Simulation summary

We ran a mean-field microkinetic model on rev-vdW-DF2 (worse than guessing on published processes) on thermal atomic layer deposition of cobalt on Co(0001) from cobalt acetylacetonate (Co(acac)2) and O3 (doses: 10 Pa for 2 s then 100 Pa for 10 s, with 5 s purges, acac: acetylacetonate) (remark: this model missed its lab check; the growth of metal is probably false, as such processes give oxides; may miss an oxide, with no Hubbard U; the model has no sink for the precursor's carbon, so any that stays limits growth; saturation is unsure, as dense layers rebuild the surface; rests on which adsorbates are assumed to crowd each other; the precursor may go on decomposing, so the real window may end far lower; the film may be impure; near this end, the cycles swing, perhaps falsely, and their mean is taken) and found that its minimum ALD-window substrate temperature (50–400 °C scanned) is 250 °C.
When thermal ALD of Rh on Rh(100) from [RhCl(PF3)2]2, then H2 (doses: 10 Pa for 2 s then 100 Pa for 10 s, with 5 s purges) is calculated with a mean-field microkinetic model on r²SCAN+rVV10//rev-vdW-DF2 (worse than guessing on published processes) (remark: this model missed its lab check), the minimum ALD-window substrate temperature (50–400 °C scanned) is 50 °C and the maximum deposition temperature within the ALD window, scanned from 50 to 400 °C is 400 °C.
We ran a mean-field microkinetic model on optB88-vdW//rev-vdW-DF2 (worse than guessing on published processes) on thermal Ir ALD on Ir(211) with (EtCp)Ir(COD) as the precursor, O3 as the first co-reactant and H2 as the second (doses: 10 Pa for 2 s then 100 Pa for 10 s then 100 Pa for 10 s, with 5 s purges, cod: 1,5-cyclooctadiene) (remark: this model missed its lab check; every site acts as a step edge in the model; the precursor already loosens a ligand as it lands; the model has no sink for the precursor's carbon, so any that stays limits growth; near this end, the outcome rests on a by-product's vapour pressure, which is very unsure; near this end, the cycles swing, perhaps falsely, and their mean is taken) and found that its minimum ALD-window substrate temperature (50–400 °C scanned) is 350 °C.
We ran a mean-field microkinetic model on rev-vdW-DF2 (worse than guessing on published processes) on PtSi growth on Si-terminated PtSi(011) (unit cell with b < a < c) by thermal ALD with Pt(CH2CHCH2)2 dosed first and SiH3Cl second (doses: 10 Pa for 2 s then 100 Pa for 10 s, with 5 s purges) (remark: this model missed its lab check; growth from the precursor alone may be false; the model has no sink for the precursor's carbon, so any that stays limits growth; some by-products' volatility is assumed; saturation is unsure, as dense layers rebuild the surface; rests on which adsorbates are assumed to crowd each other; the precursor may go on decomposing, so the real window may end far lower) and found that its minimum ALD-window substrate temperature (50–400 °C scanned) is 250 °C.
When thermal ALD of TiN on N/Ti-terminated TiN(100) from Ti(N(CH3)2)3Cp, then H2, then NH3 (doses: 10 Pa for 2 s then 100 Pa for 10 s then 100 Pa for 10 s, with 5 s purges) is calculated with a mean-field microkinetic model on rev-vdW-DF2 (worse than guessing on published processes) (remark: this model missed its lab check; the model lacks some of a nitride's states, so a lack of growth may be false; growth from the precursor alone may be false; the model has no sink for the precursor's carbon, so any that stays limits growth; the precursor may go on decomposing, so the real window may end far lower; the film may be impure), the minimum ALD-window substrate temperature (50–400 °C scanned) is 325 °C.
When thermal ALD of ScSi on Sc/Si-terminated ScSi(010) (axes c < a < b) from ScBr3, then SiHCl3, then H2 (doses: 10 Pa for 2 s then 100 Pa for 10 s then 100 Pa for 10 s, with 5 s purges) is calculated with a mean-field microkinetic model on rev-vdW-DF2 (worse than guessing on published processes) (remark: this model missed its lab check; depends on steps whose barriers are unknown; the model has no silicide that is richer in Si; some by-products' volatility is assumed; saturation is unsure, as dense layers rebuild the surface; rests on which adsorbates are assumed to crowd each other; the film may be impure; by-products leave only because the model's crowding weakens their binding), the minimum ALD-window substrate temperature (50–400 °C scanned) is 375 °C and the maximum deposition temperature within the ALD window, scanned from 50 to 400 °C is 400 °C.
When thermal atomic layer deposition of MoSi2 from MoI4 followed by SiH2I2 on the Mo/Si-terminated (110) surface of tetragonal MoSi2 (doses: 10 Pa for 2 s then 100 Pa for 10 s, with 5 s purges) is calculated with a mean-field microkinetic model on optB88-vdW//rev-vdW-DF2 (worse than guessing on published processes) (remark: this model missed its lab check; growth from the precursor alone may be false; some by-products' volatility is assumed), the minimum ALD-window substrate temperature (50–400 °C scanned) is 300 °C and the maximum deposition temperature within the ALD window, scanned from 50 to 400 °C is 400 °C.